DFT (r2SCAN) predicts that Y3Ru on amorphous HfO2 (remark: a learned potential made the glass; this method failed a lab check: effective work function on HfO₂) has a metal gate effective work function of 3.26 eV.
r²SCAN+rVV10 with HSE06 band edges gives the P-62m SrP (10-10)/I4/mmm Sr₂TiO₄ (001) interface a ΔEv (SrP relative to Sr₂TiO₄) of 2.96 eV and a ΔEc (SrP relative to Sr₂TiO₄) of 0.561 eV.
r²SCAN+rVV10 predicts that a P4/nmm ZrSiS (001)/Fm-3m Cu (111) stack, lattice match 4 has a W_sep of 1.39 J m⁻², a d_min (film–substrate) of 2.22 Å and a ΔΦ (ZrSiS relative to Cu) of -0.0611 eV.
r²SCAN+rVV10 gives a Fm-3m Au (111)/P2₁/c Mg₃P₂O₈ (011) stack a d_min (film–substrate) of 2.29 Å and a potential step due to the interface dipole of -0.257 eV.
r²SCAN+rVV10 predicts that a P2₁/m ZrS₃ (001)/Fm-3m Mg₂Ge (110) stack has a W_sep of 0.815 J m⁻², a d_min (film–substrate) of 2.47 Å and a potential step due to the interface dipole of 1.28 eV.
r²SCAN+rVV10 gives an Ia-3 Y₂O₃ (110)/Ia-3 Gd₂O₃ (110) stack a W_sep of 2.99 J m⁻², a d_min (film–substrate) of 2.24 Å and a potential step due to the interface dipole of 0.255 eV.
r²SCAN+rVV10 gives Ag (111) bonded to Sr-terminated SrSnO₃ (010) (remark: this method failed a lab check: a work of adhesion's change between two substrates) a W_sep of 0.700 J m⁻², an interfacial work of adhesion (bounded above by 2γ of the metal) of 0.705 J m⁻² and an equilibrium wetting angle θeq of 116 °.
r²SCAN+rVV10 gives a C2/m TaSb₂ (20-1)/P6₃/mmc Ti (10-11) stack, lattice match 2 a W_sep of 3.07 J m⁻², a d_min (film–substrate) of 2.64 Å and a ΔΦ (TaSb₂ relative to Ti) of 0.858 eV.